copper aluminum oxide CuAl3O5 [#14] by r2SCAN → volume 9.5 Å³ per atom